{"compound": "AlP (F-43m) with Ge on 1.56% of the Al sites (3.8×10²⁰ cm⁻³)", "system": "periodic array of neutral dopants, at the undoped r2SCAN lattice, no spin-orbit coupling", "method": "TASK on r²SCAN geometries", "remark": "not checked against measurements; dopant states pin the Fermi level, so the carrier count is an estimate", "projection of the CBM state onto Ge [%]": 2.0, "spin splitting at the bottom of the conduction band (E_minority − E_majority) [eV]": 0.016}